Computed values

DFT (r2SCAN) gives Rh4ZnB3 [Pmmm] a Re(ε) at 633 nm of 1.3 and an imaginary dielectric function ε2(633 nm) of 15.
DFT (r2SCAN) gives LiLa2Rh4P3 [P-4m2] a Re(ε) at 633 nm of 4.3 and an imaginary dielectric function ε2(633 nm) of 14.
DFT (r2SCAN) gives CsHg3F9 [P6/mmm] a Re(ε) at 633 nm of 0.14 and an imaginary dielectric function ε2(633 nm) of 0.19.
DFT (r2SCAN) gives Sr2AgGe2Si [Fmmm] a Re(ε) at 633 nm of 13 and an imaginary dielectric function ε2(633 nm) of 15.
DFT (r2SCAN) predicts that Cr2MnZn [P4mm] has a Re(ε) at 633 nm of 12 and an imaginary dielectric function ε2(633 nm) of 16.
DFT (r2SCAN) gives Ca5Ga2 [Ibam] a Re(ε) at 633 nm of -5.2 and an imaginary dielectric function ε2(633 nm) of 18.
DFT (r2SCAN) gives TiNb3Ga2 [Cmmm] a Re(ε) at 633 nm of 0.60 and an imaginary dielectric function ε2(633 nm) of 22.
DFT (r2SCAN) predicts that Y3Sc4S8 [C2/m] has a Re(ε) at 633 nm of -1.4 and an imaginary dielectric function ε2(633 nm) of 1.5.
DFT (r2SCAN) gives Sr2MgAl3Ge4 [P-4m2] a Re(ε) at 633 nm of 12 and an imaginary dielectric function ε2(633 nm) of 13.
DFT (r2SCAN) predicts that Ca3Pd2Ga9 [Immm] has a Re(ε) at 633 nm of -6.2 and an imaginary dielectric function ε2(633 nm) of 30.
DFT (r2SCAN) gives MgCu4 [I4/m] a Re(ε) at 633 nm of -13 and an imaginary dielectric function ε2(633 nm) of 3.7.
DFT (r2SCAN) predicts that VRu3Si [Cmcm] has a Re(ε) at 633 nm of 13 and an imaginary dielectric function ε2(633 nm) of 38.
DFT (r2SCAN) gives La2PdPt3In2 [P3m1] a Re(ε) at 633 nm of -3.5 and an imaginary dielectric function ε2(633 nm) of 9.6.
DFT (r2SCAN) predicts that LaCoAl4 [Pmma] has a Re(ε) at 633 nm of 3.4 and an imaginary dielectric function ε2(633 nm) of 27.
DFT (r2SCAN) predicts that Sc3GeN [Pm-3m] has a Re(ε) at 633 nm of -1.0 and an imaginary dielectric function ε2(633 nm) of 7.2.
DFT (r2SCAN) predicts that Y4CuSe2S [P2/m] has a Re(ε) at 633 nm of -0.75 and an imaginary dielectric function ε2(633 nm) of 7.1.
DFT (r2SCAN) gives CaIrIn3Ga [Pmma] a Re(ε) at 633 nm of 3.2 and an imaginary dielectric function ε2(633 nm) of 34.
DFT (r2SCAN) predicts that NiInSb [F-43m] has a Re(ε) at 633 nm of 11 and an imaginary dielectric function ε2(633 nm) of 44.
DFT (r2SCAN) gives TiNbIn2 [P4/mmm] a Re(ε) at 633 nm of 1.1 and an imaginary dielectric function ε2(633 nm) of 17.
r2SCAN+rVV10 gives ZrTe2 [C2/m] a Re(ε) at 633 nm of 14 and an imaginary dielectric function ε2(633 nm) of 9.9.
DFT (r2SCAN) predicts that TaNi4Ga [C2/m] has a Re(ε) at 633 nm of 5.3 and an imaginary dielectric function ε2(633 nm) of 17.
DFT (r2SCAN) gives La5Ru2Pt2 [Cmce] a Re(ε) at 633 nm of -3.5 and an imaginary dielectric function ε2(633 nm) of 28.
DFT (r2SCAN) predicts that V3C2As [P63/mmc] has a Re(ε) at 633 nm of -8.2 and an imaginary dielectric function ε2(633 nm) of 17.
DFT (r2SCAN) gives NbVNiIr [Pmmm] a Re(ε) at 633 nm of -2.6 and an imaginary dielectric function ε2(633 nm) of 34.